First-principles data

* rhombohedral Cu<sub>4</sub>BaP<sub>2</sub> (#166): r²SCAN unit-cell edge length a 4.059 Å, lattice parameter c 24.44 Å, theoretical density 6.479 g/cm³, average nearest-neighbor distance 2.475 Å, smallest interatomic separation 2.334 Å